formula, space group, system, functional, remark, result
zinc blende GaP, -, "silicon–vacancy complex (Si(Ga)–Vac(P)), charge 0, atom: Si with 3 P at 2.32 to 2.35 Å, part of the defect", r2SCAN ΔSCF, such values missed their lab check; one k-point can split like atoms by about 0.3 eV; the frozen core may make Si's shifts 10 to 20% too large, core-level Si 2p binding-energy shift (relative to Si on Ga's site at charge +1) -1.76 eV; initial-state part of the Si 2p shift (relative to Si on Ga's site at charge +1) -1.72 eV; final-state (screening) part of the Si 2p shift (relative to Si on Ga's site at charge +1) -0.04 eV
Si4O5N2 on (001) silicon, -, Si atom (bonded to 4 O at 1.62 to 1.63 Å; 1.8 Å from the defect's centre; 4.2 Å into the amorphous Si4O5N2 from the interface) at an N vacancy (charge 0; spin moment 1 μB; 3.0 Å into the amorphous Si4O5N2 from the interface) in a stack, HSE06 ΔSCF, atoms' shifts narrowly missed their lab check; one small model of the interface; the mean of any spin-split line; atoms move off their sites; the frozen core made Si's shifts 12% too large in test molecules; includes this model's interface dipole, core-level Si 2p binding-energy shift (relative to the mean line inside the Si without the defect) 3.55 eV
Si3N4 on Si(001), -, Si atom (bonded to 4 N at 1.72 to 1.78 Å; 2.7 Å from the defect's centre; 3.8 Å into the amorphous Si3N4 from the interface) at an N vacancy (charge +1; 1.6 Å into the amorphous Si3N4 from the interface) in a stack, PBEsol ΔSCF on HSE06 geometries, atoms' shifts narrowly missed their lab check; one small model of the interface; the frozen core made Si's shifts 12% too large in test molecules, core-level Si 2p binding-energy shift (relative to the same atom without the defect) 0.49 eV; initial-state part of the Si 2p shift (relative to the same atom without the defect) 0.55 eV; final-state (screening) part of the Si 2p shift (relative to the same atom without the defect) -0.06 eV
4H-SiC, P63mc, "B on C's site next to Sc on Si's site, 4H polytype, charge 0, on the C site with 4 Si at 1.88 to 1.90 Å and the Si site with 4 C at 1.88 to 1.89 Å, atom: Si with 3 C at 1.86 to 1.91 Å and 1 B at 1.91 Å, 1.9 Å from the defect", HSE06 ΔSCF on r2SCAN geometries, such values missed their lab check; the frozen core may make Si's shifts 10 to 20% too large, core-level Si 2p binding-energy shift (relative to the same site in the perfect crystal) -0.24 eV; core-level Si 2p binding-energy shift (relative to the mean over Si's sites in the perfect crystal) -0.26 eV
"Hf0.5Zr0.5O2 (orthorhombic, (100) orientation) on SiO2 (amorphous)", -, Si atom (bonded to 4 O at 1.56 to 1.66 Å; 3.5 Å from the defect's centre; 0.9 Å into the amorphous SiO2 from the interface) at an O vacancy with 2 Al in place of Hf and Zr beside it (charge +2; 1.2 Å into the orthorhombic Hf0.5Zr0.5O2 from the interface) in a stack, HSE06 ΔSCF, atoms' shifts narrowly missed their lab check; one small model of the interface; the alloy is an ordered stand-in; the frozen core made Si's shifts 12% too large in test molecules, core-level Si 2p binding-energy shift (relative to the mean line inside the amorphous SiO2 without the defect) 0.57 eV
"SiO2 (nitrided) on SiC (4H polytype, polar planes)", -, "Si atom (bonded to 2 O at 1.57 to 1.60 Å, 1 H at 1.64 Å and 1 N at 1.66 Å; 3.0 Å from the defect's centre; 1.4 Å into the amorphous SiO2 from the interface at the Si face (0001) of 4H-SiC) at an O vacancy (charge +1; spin moment 1 μB; 2.0 Å into the amorphous SiO2 from the interface at the Si face (0001) of 4H-SiC) in a stack", HSE06 ΔSCF, atoms' shifts narrowly missed their lab check; one small model of the interface; the mean of any spin-split line; atoms move off their sites; the carrier is trapped on other atoms nearby; the frozen core made Si's shifts 12% too large in test molecules, core-level Si 2p binding-energy shift (relative to the same atom without the defect) 0.64 eV
ZrO2/SiO2/Si(001), -, "Si atom (bonded to 1 H at 1.48 Å, 2 O at 1.62 to 1.63 Å and 1 Si at 2.38 Å; bonded to the added H; 0.2 Å into the amorphous SiO2 from the Si/SiO2 interface at the channel's upper face) at interstitial H (charge 0; spin moment 1 μB; 1.3 Å into the amorphous SiO2 from the Si/SiO2 interface at the channel's upper face) in a stack", r2SCAN ΔSCF on HSE06 geometries, atoms' shifts narrowly missed their lab check; one small model of the interface; the mean of any spin-split line; the frozen core made Si's shifts 12% too large in test molecules; includes this model's interface dipole, core-level Si 2p binding-energy shift (relative to the mean line inside the Si without the defect) 2.00 eV
amorphous InGaZnO4 capped with amorphous SiO2, -, Si atom (bonded to 4 O at 1.58 to 1.63 Å; 3.0 Å from the defect's centre; 2.9 Å into the amorphous SiO2 from the interface) at an O vacancy with added F (charge +1; 5.7 Å into the amorphous SiO2 from the interface) in a stack, HSE06 ΔSCF, atoms' shifts narrowly missed their lab check; one small model of the interface; the frozen core made Si's shifts 12% too large in test molecules, core-level Si 2p binding-energy shift (relative to the mean line inside the amorphous SiO2 without the defect) -0.03 eV
SiO2 on Si3N4, -, Si atom (bonded to 4 N at 1.69 to 1.94 Å; 2.7 Å from the defect's centre; 6.4 Å into the amorphous Si3N4 from the other interface) at an N vacancy (charge +1; 6.2 Å into the amorphous Si3N4 from the interface) in a stack, PBEsol ΔSCF on HSE06 geometries, atoms' shifts narrowly missed their lab check; one small model of the interface; the frozen core made Si's shifts 12% too large in test molecules, core-level Si 2p binding-energy shift (relative to the mean line inside the amorphous Si3N4 without the defect) 1.05 eV; initial-state part of the Si 2p shift (relative to the mean line inside the amorphous Si3N4 without the defect) 1.16 eV; final-state (screening) part of the Si 2p shift (relative to the mean line inside the amorphous Si3N4 without the defect) -0.11 eV
SiO2 on (001)-oriented Si0.75Ge0.25 strained to match the silicon lattice, -, "Si atom (bonded to 1 O at 1.68 Å, 2 Si at 2.34 to 2.46 Å and 1 Ge at 2.44 Å; 1.4 Å from the defect's centre; 0.9 Å into the amorphous SiO2 from the interface) at an O vacancy (charge 0; 1.8 Å into the amorphous SiO2 from the interface) in a stack", PBEsol ΔSCF on HSE06 geometries, atoms' shifts narrowly missed their lab check; one small model of the interface; the alloy is an ordered stand-in; the frozen core made Si's shifts 12% too large in test molecules; includes this model's interface dipole, core-level Si 2p binding-energy shift (relative to the mean line inside the Si0.75Ge0.25 without the defect) 1.03 eV; initial-state part of the Si 2p shift (relative to the mean line inside the Si0.75Ge0.25 without the defect) 0.62 eV; final-state (screening) part of the Si 2p shift (relative to the mean line inside the Si0.75Ge0.25 without the defect) 0.41 eV